compound, system, functional, remark, CQ(⁷³Ge) [MHz], local spin population from Voronoi analysis [electrons]
alpha-quartz germania, "Y-H pair (Y_Ge–Hᵢ), charge +1, spin 1/2, about C1 symmetry, nucleus: Ge with 4 O at 1.72 to 1.79 Å, 1.79 Å from the atom with the most spin", PBEsol on HSE06 geometries, "a lower, rearranged state exists", 16.6, -0.007